Calculated properties

| Crystal | Symmetry | System | Method | Ionization energy [eV] |
|---|---|---|---|---|
| CuGeO3 | - | two-dimensional (2D) nanosheet | PBEsol | 6.3 |
| InGaBP3 (010) surface | Cm | 7.3 Å film | HSE06 | 5.6 |
| KCd2F5 (100) surface | Immm | 8.7 Å film | r2SCAN | 7.1 |
| RbGeSbBr6 | P312 | (11-20) surface, 7.2 Å film | HLE16 | 7.9 |
| WO2F2 | Cc | two-dimensional (2D) nanosheet, 1 layer | LDA | 9.0 |
| YFBr2 | Immm | two-dimensional (2D) nanosheet, 3 layers | HSE06+D3 | 8.3 |
| Pb4O2SBr2 (010) surface | C2/m | 8.1 Å film | PBEsol | 5.0 |
| Cs2RuCl6 (110) surface | Fm-3m | 3.6 Å film | r2SCAN+D3(BJ) | 5.8 |